Calculated properties

Crystal	Space group	Functional	Result
La5Ir3In2	I213	r²SCAN	n(La 5d) per atom summed over filled states 2.1; lanthanum 5d band centre (filled states only, Fermi level at zero) -2.26 eV; n(La 4f) per atom summed over filled states 0.2; lanthanum 4f band centre (filled states only, Fermi level at zero) -1.89 eV; n(Ir 5d) per atom summed over filled states 8.0; iridium 5d band centre (filled states only, Fermi level at zero) -2.64 eV
C5 N3 Zr8	R$\bar{3}$m	r²SCAN	n(Zr 4d) per atom summed over filled states 2.6; zirconium 4d band centre (filled states only, Fermi level at zero) -3.84 eV; n(C 2p) per atom summed over filled states 3.3; carbon 2p band centre (filled states only, Fermi level at zero) -3.23 eV; n(N 2p) per atom summed over filled states 4.2; nitrogen 2p band centre (filled states only, Fermi level at zero) -4.64 eV